At the PBEsol+D3 level, a neutral vacant Be site (Vac_Be) in α-anhydrous beryllium sulfate (30-atom cell, chemical potentials of the pure elements) (remark: doubtful: it includes the strain energy of another functional's geometry) shows a formation energy of 8.66 eV.
At the DFT-HSE06 level, SnGeSi6 in P-42m shows a calculated widest gap near the Fermi level of 0.669 eV and a calculated gap between filled and empty levels of 0.669 eV.
According to PET-OMat-S (machine-learned potential), CuPt-ordered GaInSb2 has a formation energy of -0.11 eV per atom.
According to DFT-PBEsol, CdI2-type rhodium ditelluride (remark: doubtful) has a formation energy of -0.41 eV per atom.
According to MACE-MPA-0 (machine-learned potential), the NbVO4(100) surface in I-4m2, No. 119 (5.8 Å thick film) has a surface energy of 0.84 J/m².
At the WC level, Zr at the Ti position (Zr_Ti) (site 2 of 3) in Ti4GeSi7 in C2, No. 5 (on 1 of 8 sublattice sites) shows a density of states within about 0.4 eV of the Fermi level of 0.361 states/eV per atom.
At the DFT (LDA) level, the C54 titanium digermanide(100) surface in Fddd, No. 70 (4.9 Å thick film) shows a work function of 4.88 eV.
At the DFT-PBEsol level, a neutral Pt-on-Te antisite defect (Pt_Te) in PtTe in R-3m, No. 166 (cell size N_atoms = 28) shows a mean outward shift of the defect site's first shell of neighbours of -0.240 Å and a largest shift of a host atom of 0.258 Å.